Computed values

Compound; Space group; Case; Method; E(compound) − E(competing-phase mixture) in PBEsol [meV/atom]
vanadium monoxide (VO); Pmmn; compare: mixture; PBEsol against the same mixture; 158
LiNiPO4·3H2O; P3; compare: mixture; PBEsol against the same mixture; 30